DFT results

the study of adsorption in HSE06+D4 (starting from r2SCAN's structures) predicts that ferric molybdate (100) in Pbcn, no. 60 (slab: large) has a HSE06-D4 adsorption energy of NH3 of -1.28 eV.
the study of adsorption in HSE06+D4 (starting from r2SCAN's structures) gives the (110) surface of ZnAlCrSe4 in Imma (slab: large) a HSE06-D4 adsorption energy of NH3 of -1.40 eV.
the study of adsorption in HSE06+D4 (starting from r2SCAN+rVV10's structures) predicts that NiPtSiP2Se (010) in Pca2_1, no. 29 (slab: large) has a HSE06-D4 adsorption energy of NH3 of -1.62 eV.
the study of adsorption in HSE06+D4 (starting from r2SCAN's structures) gives spinel magnesium gallate (100) a HSE06-D4 adsorption energy of NH3 of -0.84 eV.